{"compound": "hydroxylated monoclinic HfO2(001), with 7.6 bridging OH per nm²", "system": "reaction O-TaCl4* + H2O → O-TaCl3(OH)* + HCl (co-reactant's ligand exchange; following O-H* + TaCl5 → O-TaCl4* + HCl; the grafted Ta is bonded to two O of the surface), 1.06 nm² cell", "method": "HSE06-D3(BJ)//r²SCAN+rVV10", "remark": "r2SCAN+rVV10 missed its lab check on barriers; a higher saddle may lie on the way; other bonds change too; the barrier may be largely the molecule's release from another site; the path ends above the lowest product, and the step's own rise may be far lower", "overall barrier (largest rise from any state to a later one, desorption included) [eV]": 1.46}